Formula; Space group; Functional; Remark; Mg2RuGa3–Mg2RuIn3 mixing energy (R-3m endmembers as reference) [meV/atom]
Ga2InRuMg2; C2/m; DFT-r2SCAN; doubtful: the cell and its end members may not have kept one structure; 22.54